Calculated properties

Calculations on Na₂P₂Th (space group P-3m1, No. 164) with MACE-MPA-0 (machine-learned potential) (remark: without LO-TO splitting) yield a highest zone-center phonon of 238 cm⁻¹. Calculations on Au6In (space group R-3) with DFT (PBEsol) (remark: without LO-TO splitting) yield a highest zone-center phonon of 138 cm⁻¹. Calculations on CuIrNi₆ (space group P4/mmm, No. 123) with SevenNet-0 (machine-learned potential) (remark: without LO-TO splitting) yield a highest zone-center phonon of 271 cm⁻¹. With DFT (PBEsol), we obtain for CaZnCdWO6 (space group R3) (remark: without LO-TO splitting) a highest zone-center phonon of 801 cm⁻¹. With SevenNet-0 (machine-learned potential), we obtain for AsHgP (space group R3m, No. 160) (remark: doubtful: it relaxed to a cell whose proportions differ from the given one's by over 8%; without LO-TO splitting) a highest zone-center phonon of 302 cm⁻¹. With DFT (r2SCAN), we obtain for Hg₂PoTe (space group P4/mmm, No. 123) (+2% uniaxial strain along [110]) (remark: without LO-TO splitting) a highest zone-center phonon of 112 cm⁻¹. With DFT (r2SCAN), we obtain for Na3CrI6 (space group P-31c) (remark: without LO-TO splitting) a highest zone-center phonon of 224 cm⁻¹. Calculations on AlAsNa (space group C2/m, No. 12) with PET-MAD-S 1.6 (machine-learned potential) (remark: without LO-TO splitting) yield a highest zone-center phonon of 370 cm⁻¹. With DFT (PBEsol), we obtain for ordered Cs₀.₅Rb₀.₅CdBi (space group P4mm, No. 99) (remark: without LO-TO splitting) a highest zone-center phonon of 123 cm⁻¹. With PET-OMAD-S (machine-learned potential), we obtain for ordered RhIn₀.₂Al₀.₈ (space group P4/mmm, No. 123) (remark: without LO-TO splitting) a highest zone-center phonon of 380 cm⁻¹. With DFT (r2SCAN), we obtain for AgTl₅ (space group I4/mcm, No. 140) (remark: without LO-TO splitting) a highest zone-center phonon of 92 cm⁻¹. Calculations on RbAgHgS2 (space group I-4m2) with PET-OMAD-S (machine-learned potential) (remark: without LO-TO splitting) yield a highest zone-center phonon of 242 cm⁻¹. Calculations on Ti4Mn3Fe (space group P4/mmm) with PET-OMat-S (machine-learned potential) (remark: without LO-TO splitting) yield a highest zone-center phonon of 325 cm⁻¹. Calculations on RhCo2Cu2Al (space group Imm2) with PET-OMat-S (machine-learned potential) (remark: without LO-TO splitting) yield a highest zone-center phonon of 340 cm⁻¹. Calculations on C₄H₈N₁₀O₈ (space group P-1, No. 2) (at 2 GPa) with rVV10 (remark: without LO-TO splitting) yield a highest zone-center phonon of 3362 cm⁻¹. Calculations on H₄PdSr₂ (space group I4/mmm, No. 139) with SOGGA11 (remark: without LO-TO splitting) yield a highest zone-center phonon of 1685 cm⁻¹. With EAM (force field), we obtain for Co₂Pd₂Pt (space group I4mm, No. 107) (remark: without LO-TO splitting) a highest zone-center phonon of 273 cm⁻¹. With hybrid DFT (HSE06), we obtain for Cu2NiSn (space group P4/mmm) (-3% uniaxial strain along [110]) (remark: without LO-TO splitting) a highest zone-center phonon of 242 cm⁻¹. Calculations on Ag₃IrPt₄ (space group P3m1, No. 156) with PET-OMat-S (machine-learned potential) (remark: without LO-TO splitting) yield a highest zone-center phonon of 178 cm⁻¹. Calculations on Co₄In₃Zn (space group P4/mmm, No. 123) with PET-OMat-S (machine-learned potential) (remark: without LO-TO splitting) yield a highest zone-center phonon of 218 cm⁻¹. With MACE-MPA-0+D3(BJ) (machine-learned potential), we obtain for HgGe2O5 (space group P-1) (remark: without LO-TO splitting) a highest zone-center phonon of 783 cm⁻¹. With MACE-MPA-0 (machine-learned potential), we obtain for Ag₆CaGa₂ (space group P4/mmm, No. 123) (remark: doubtful: it relaxed to a cell whose proportions differ from the given one's by over 8%; without LO-TO splitting) a highest zone-center phonon of 185 cm⁻¹. Calculations on AgInLiTaTe₄ (space group P222, No. 16) with PET-OMAD-S (machine-learned potential) (remark: without LO-TO splitting) yield a highest zone-center phonon of 385 cm⁻¹. With optB88-vdW, we obtain for AsAu₃S₂Se (space group Cm, No. 8) (remark: without LO-TO splitting) a highest zone-center phonon of 358 cm⁻¹. Calculations on BaAu5 (space group P6/mmm) with DFT (r2SCAN) (remark: without LO-TO splitting) yield a highest zone-center phonon of 139 cm⁻¹. With DFT (PBEsol), we obtain for Nb₁₅Ti (space group Pm-3m, No. 221) (remark: without LO-TO splitting) a highest zone-center phonon of 222 cm⁻¹. With SevenNet-0 (machine-learned potential), we obtain for Ru₄SnZn₃ (space group I4/mmm, No. 139) (remark: without LO-TO splitting) a highest zone-center phonon of 205 cm⁻¹. Calculations on C₄CuIr (space group Cmmm, No. 65) with hybrid DFT (HSE06) (remark: without LO-TO splitting) yield a highest zone-center phonon of 763 cm⁻¹. Calculations on Al₄CaGe₂Ni (space group R-3m, No. 166) with PET-OMat-S (machine-learned potential) (remark: without LO-TO splitting) yield a highest zone-center phonon of 291 cm⁻¹. With SevenNet-0 (machine-learned potential), we obtain for As₅Ga₅In₂Sb₂ (space group R3m, No. 160) (remark: without LO-TO splitting) a highest zone-center phonon of 216 cm⁻¹. Calculations on B₄CoFeNi₂ (space group Pm, No. 6) with MACE-MPA-0 (machine-learned potential) (remark: without LO-TO splitting) yield a highest zone-center phonon of 719 cm⁻¹. With DFT (r2SCAN), we obtain for FeGa₄Sc₂Sn₂ (space group I4/mmm, No. 139) (remark: without LO-TO splitting) a highest zone-center phonon of 284 cm⁻¹.